Crystal & Space group & System & Theory & Result \\
\hline
FeCuGe$_{4}$ & Fmmm, orthorhombic & - & MS-PBEl & density of states within about 0.4 eV of the Fermi level 0.373 states/eV per atom \\
TiVAl2 & P4/mmm & Hf substituting for Ti, 1 in 9 & HSE12s & density of states within about 0.4 eV of the Fermi level 0.431 states/eV per atom \\
Sc$_{6}$Al$_{2}$CN & Fm$\bar{3}$m, cubic & neutral Sc on the Al site, supercell of 40 atoms & r²SCAN & density of states within about 0.4 eV of the Fermi level 0.482 states/eV per atom \\
SrY$_{2}$Al$_{9}$ & R$\bar{3}$m, rhombohedral & neutral native Y interstitial, supercell of 48 atoms & GGA-PBEsol & density of states within about 0.4 eV of the Fermi level 0.481 states/eV per atom \\
Mg$_{3}$Y$_{3}$IrCuZn & P3, trigonal & neutral interstitial O, supercell of 27 atoms & GGA-PBEsol & density of states within about 0.4 eV of the Fermi level 0.702 states/eV per atom \\
Mo$_{3}$Al$_{8}$ & C2/m, monoclinic & Mo-site Au (11-fold site), 1-in-9 replacement & r²SCAN+SOC & density of states within about 0.4 eV of the Fermi level 0.251 states/eV per atom \\
Ba$_{2}$PtPdGa$_{6}$ & R$\bar{3}$m, rhombohedral & neutral Pt vacancy, supercell of 40 atoms & HSE & density of states within about 0.4 eV of the Fermi level 0.279 states/eV per atom \\
ZrRhCuSi2 & I-4m2 & Au substituting for Cu, 1 in 5 & HSE & density of states within about 0.4 eV of the Fermi level 0.346 states/eV per atom \\
V$_{5}$W$_{11}$ & P4/mmm, tetragonal & neutral W vacancy (site 4 of 4), supercell of 32 atoms & HSE & density of states within about 0.4 eV of the Fermi level 0.495 states/eV per atom \\
Sc$_{2}$TeSe & P$\bar{6}$m2, hexagonal & neutral Se on the Te site, supercell of 48 atoms & r²SCAN+rVV10 & density of states within about 0.4 eV of the Fermi level 0.695 states/eV per atom \\
CsCl-type PdMg & Pm$\bar{3}$m, cubic & - & HSE & density of states within about 0.4 eV of the Fermi level 0.289 states/eV per atom \\
cubic perovskite BaNbO$_{3}$ & - & Nb-site Mn, x_Mn = 25% & r²SCAN & density of states within about 0.4 eV of the Fermi level 0.202 states/eV per atom; spin polarisation near the Fermi level -51.31 %; net spin moment of the cell 4 μB; largest spin moment on one atom 4.299 μB \\